Computed values

## TiSe$_{2}$ (titanium diselenide) (P4$_{2}$/mnm)
PBEsol+DMFT results
maximum dynamically screened moment of a d shell in the paramagnetic state: 0.036 μB
largest instantaneous d-shell moment m$_{inst}$: 1.498 μB
effective mass enhancement: 1.109

## zirconium nickel oxide (Zr$_{3}$NiO) (Cmcm), -3% (001) biaxial strain
GGA-PBEsol results
computed VBM–CBM gap: 0.00 eV

## copper tantalum antimonide (CuTa$_{2}$Sb$_{3}$) (P-4m2)
PET-OMAD-S (machine-learned potential) results
Voigt–Reuss–Hill shear modulus: 74.64 GPa
E$_{Hill}$: 189.3 GPa
elastic stiffness coefficient c$_{11}$: 189.8 GPa
elastic stiffness coefficient c$_{12}$: 121.6 GPa
elastic stiffness coefficient c$_{13}$: 88.13 GPa
elastic stiffness coefficient c$_{33}$: 252.7 GPa

## C7H3ClN2O2 (P-1), at 3 GPa
rVV10 results
computed VBM–CBM gap: 2.30 eV